First-principles data

The reaction HfCl4 → HfCl3* + Cl* at a full inhibitor layer of butylamine (bound by BuNH2 → C4H10N* + ½ H2; 2.5 per nm²) on clean Ru(0001) surface (at a gas pressure of 10 Pa, in a 1.57 nm² simulation cell) was studied in transition-state theory on r²SCAN+rVV10 (remark: not checked against measurements; the inhibitors move aside, over an unknown barrier; with estimated vibrations), where its log10 of the rate constant of the reverse reaction in s⁻¹ at 250 °C equals 8.6 and its log10 of the reaction probability per surface collision at 250 °C equals 0.0. the gas-phase dissociative ionization e⁻ + TiCl(NH2)2 → TiCl(NH2)⁺ + NH2 + 2 e⁻ was studied in r²SCAN-D4//ωB97X-D3(BJ) (remark: not checked against measurements), where its thermochemical threshold at 0 K equals 11.11 eV. A free-standing 1.81 nm thick (111) film of platinum (Fm-3m) (8 ML, T = 300 K, I ∥ [1-21]) was studied in RPBE on rescaled PBEsol geometries (remark: not checked against measurements), where its ballistic conductance divided by width (Gb/W) equals 40.5 G₀/nm, its ballistic conductance per unit area equals 1.70 ×10¹⁵ S/m², its ballistic conductance per unit area normalised by its bulk value equals 0.833 and its conductivity ratio σ/σ_bulk assuming equal, constant relaxation times equals 0.695. B on Si's site next to P on Si's site in beta-Si3N4 (P63/m) (charge +1, spin 1/2, about C1 symmetry, nucleus: B with 4 N at 1.56 to 1.71 Å, part of the defect, 1.71 Å from the atom with the most spin) was studied in r²SCAN on HSE06 geometries (remark: in a test radical the isotropic part was over 25% off the all-electron value), where its ¹¹B Fermi contact term A_iso equals -15.8 MHz and its axial part b of the boron-11 hyperfine tensor (where A∥ = a + 2b) equals 1.47 MHz. Mo on Ga's site in zinc-blende GaAs (F-43m) (charge -1, no free-carrier scattering) was studied in r²SCAN + T-matrix and Boltzmann transport (remark: this method missed its lab check on dopants that give free carriers; the defect's scattering is probably a little low; the change in the bonds probably reaches beyond the atoms calculated), where its defect concentration at which κ_latt(300 K) is 10% below its defect-free value equals 5.5e+19 per cm³ and its defect concentration at which κ_latt(300 K) is 50% below its defect-free value equals 8.1e+20 per cm³. the gas-phase dissociation In(hfac) → In + hfac (hfac: hexafluoroacetylacetonato) was studied in r²SCAN-D4//ωB97X-D3(BJ) (remark: not checked against measurements), where its bond dissociation energy (BDE) at 0 K equals 4.27 eV. interstitially incorporated Sb in amorphous InGaZnO4 (midgap Fermi level) was studied in HSE06 on r²SCAN geometries (remark: not checked against measurements; a learned potential made the glass; the cell was lower at charge +3 and +4, which isn't counted), where its most stable charge state equals 5 e. Within PBE0-D3(BJ), the gas-phase reaction Al(EtCp) → Al(CH3) + cyclo[C(CH2)CHCHCHCH] is found to have a size of the transition state's single imaginary frequency of 382 cm^-1, a C···C distance in the TS, breaking bond of 2.281 Å, a breaking Al-C bond distance at the TS of 2.395 Å and a length of the forming Al-C bond in the transition state of 2.222 Å. hydrolytic Si–Si cleavage by solvent water at a SiH2-Si edge position of the H-passivated Si10 cage mimicking Si(100) (direct reaction in pure water with 3 more waters included explicitly, no intermediate adduct) was studied in PBE0-D3(BJ)/SMD//B3LYP-D4 (remark: this method missed its lab check; rough, as its top isn't a saddle), where its effective activation Gibbs energy at 25 °C (maximum rise above the lowest preceding minimum, reactants included) equals 126.8 kJ/mol and its base-10 logarithm of the per-bond Eyring rate (s⁻¹) in neat water at 25 °C equals -9.4. Within r²SCAN+rVV10//rev-vdW-DF2, the reaction Rh(cod)(Cp)* → Rh(cyclo[CCHCHCHCH])(cod)* + H* on Rh(111) precovered with 10.2 H per nm² (1.57 nm² cell, cod: 1,5-cyclooctadiene) (remark: the same calculation in rev-vdW-DF2 missed its lab check on clean surfaces' barriers; the barrier may be too high, as the path starts above the reactants' lowest state; any barrier to entering the layer is left out; the slab's lower magnetic state isn't used) is found to have an apparent activation energy relative to the gas-phase reactant of -1.33 eV. an interstitial Ru in porous organosilicate glass (SiCOH) (methyl:Si ratio 2:3) (in charge state 0, mean value across supercells) was studied in r2SCAN (remark: the glass is a bond-switching model), where its Bader charge of Ru at the start of migration equals 0.05 e, its total magnetisation at the starting point of the migration path equals 0 Bohr magnetons, its shortest interatomic distance to Ru in the initial state of migration equals 1.54 Å and its lattice strain energy of the amorphous network before the migration jump equals 8.03 eV. Within r2SCAN, a Ga atom (bonded to 5 O; 2.35 Å from the defect) at interstitial H (charge -1; as a hydroxyl; nearest metals Ga at 2.3 Å, Ga at 2.4 Å, Ga at 2.5 Å, In at 2.5 Å and In at 2.8 Å) in amorphous mixed oxide of indium, gallium and zinc in the atomic proportions 2:3:1 (remark: not checked against measurements; a learned potential made the glass; it may ionize in a larger cell; metals trap two of the electrons, and in HSE06 such forms are almost never as stable as charge +1; without the cell's charged background, about 0.2 eV higher per unit of positive charge; with the core hole its sign may differ) is found to have an initial-state ΔBE(Ga 1s) vs. the Ga mean in the defect-free film of -0.39 eV and a change in the atom's initial-state Ga 1s binding energy on introducing the defect of 0.12 eV.